Computed values

Calculations on the reaction Co(EtCp)2(g) + 2 SiH3CH3(g) → CoSi2(s) + 2 cyclo[C(CHCH3)CHCHCHCH](g) + 2/7 cyclo[C(CCH2)CHCHCHCH](g) + 43/7 H2(g) with optB88-vdW//rev-vdW-DF2 (remark: this method missed its lab check, putting depositions too far uphill) yield an electronic contribution to the reaction energy of 2.87 eV, a reaction free energy at 200 °C with each gas at 1 bar of -1.00 eV, a reaction free energy at 300 °C with each gas at 1 bar of -1.65 eV and a reaction free energy at 400 °C with each gas at 1 bar of -2.31 eV.

With optB88-vdW//rev-vdW-DF2, we obtain for the reaction TiCpCl3(g) + Si3H8(g) → TiSi2(s) + CpH(g) + SiCl2(g) + 3 H2(g) + HCl(g) (remark: this method missed its lab check, putting depositions too far uphill) an electronic contribution to the reaction energy of 2.94 eV, a reaction free energy at 200 °C with each gas at 1 bar of 0.58 eV, a reaction free energy at 300 °C with each gas at 1 bar of 0.13 eV and a reaction free energy at 400 °C with each gas at 1 bar of -0.32 eV.